First-principles data

Calculations on MgLaPt2Zn2 in No. 164 with r2SCAN yield a lowest optical phonon at the zone centre (negative if imaginary) of 61.36 cm⁻¹.
With rVV10, we obtain for TaPt2SSe5 in No. 156 ((0001) in-plane biaxial strain of -0.8%) a lowest optical phonon at the zone centre (negative if imaginary) of 20.09 cm⁻¹.
With HSE12+SOC, we obtain for PtSi2 in No. 225 a lowest optical phonon at the zone centre (negative if imaginary) of 268.9 cm⁻¹.
With r2SCAN, we obtain for FeCuN in No. 129 (at 12 GPa) a lowest optical phonon at the zone centre (negative if imaginary) of 88.11 cm⁻¹.